First-principles data

With MACE-MPA-0 (machine-learned potential), we obtain for AgF<sub>3</sub> (space group #182) (using the CuF<sub>3</sub> cell parameters) a lowest q = 0 optical phonon frequency ν<sub>opt</sub> (minus sign if imaginary) of 110.4 cm-1.

Calculations on CsScS<sub>2</sub>O<sub>8</sub> (space group #164) with PBEsol yield a lowest q = 0 optical phonon frequency ν<sub>opt</sub> (minus sign if imaginary) of -71.55 cm-1, a relative permittivity ε<sub>r</sub> (electronic contribution, averaged over directions) of 2.644, a direction-averaged n(0) of 1.626 and a linear birefringence (e-ray index minus o-ray index) of -0.049. Experiment gives CsScS2O8 (trigonal, anhydrous alum type, P321) a refractive index of 1.56 (single crystal, at 589 nm, in the basal plane).

Calculations on VMoO<sub>2</sub> (space group #166) with RPA@r2SCAN (remark: doubtful: it includes the strain energy of another functional's geometry) yield an E<sub>f</sub> of -1.59 eV/atom.

Calculations on Sc3BiSeTe5 (space group Cm) with LDA (remark: doubtful) yield a hole eff. mass (directional harmonic avg.) of 0.487 m0.